DFT results

Formula, Space group, Case, Functional, Remark, Maximum zone-center phonon frequency (no LO-TO splitting) [cm^-1]
orthorhombic Pt4AgTiCu4, "Pmmm, orthorhombic", at 5 GPa, DFT (PBEsol), without LO-TO splitting, 280